DFT results

At the transition-state theory on HSE06-D3(BJ)//r²SCAN+rVV10 with a ωB97M-V cluster correction level, the etch step (*Si)(*SiH)SiF2 + HF(g) + HF(g) → (*SiH)SiF3 + *SiH + HF(g) (HF breaking the Si-Si back bond, with a second HF as the proton's relay; once the site has reacted with 1 HF) on Si(110), with one H on each top Si atom (1.25 nm² cell) (remark: r2SCAN+rVV10 missed its lab check on barriers; a higher saddle may lie on the way) shows a log10 of the rate constant in s⁻¹ for passage from the adsorbed state through the TS at 25 °C of -12.1, a log10 of the rate constant in s⁻¹ for passage from the adsorbed state through the TS at 250 °C of -1.6 and a log10 of the rate constant in s⁻¹ for passage from the adsorbed state through the TS at 600 °C of 4.0.

According to transition-state theory on ωB97M-V//r²SCAN+rVV10 with a CCSD(T) cluster correction, the reaction O-SiH3* + H2O2 → O-SiH2(OH)* + H2O (oxidant's insertion; following O-H* + SiH3(NiPr2) → O-SiH3* + HNiPr2; the grafted Si is bonded to one O of the surface) on α-cristobalite SiO2(101) with 4.9 single silanols per nm² (1.63 nm² cell) (remark: not checked against measurements) has a log10 of the rate constant in s⁻¹ from an intermediate at 100 °C of -9.4, a log10 of the rate constant in s⁻¹ from an intermediate at 200 °C of -5.0, a log10 of the rate constant in s⁻¹ from an intermediate at 300 °C of -2.2 and a log10 of the rate constant in s⁻¹ from an intermediate at 400 °C of -0.2.

According to transition-state theory on r²SCAN+rVV10, the reaction H* + H* → H2(g) (recombinative desorption) at the two atoms of one dimer (Ge-H and Ge-H) on otherwise clean Si(001)-2×1, with its top two layers of Ge (periodic surface cell, 2.36 nm²) (remark: this method missed its lab check on barriers; a higher saddle may lie on the way; other bonds change too; the surface rearranged as it relaxed) has a base-10 logarithm of the barrier-crossing rate constant in s⁻¹ at 400 °C of -0.7, a base-10 logarithm of the barrier-crossing rate constant in s⁻¹ at 600 °C of 2.6, a base-10 logarithm of the barrier-crossing rate constant in s⁻¹ at 800 °C of 4.7 and a base-10 logarithm of the barrier-crossing rate constant in s⁻¹ at 1000 °C of 6.1.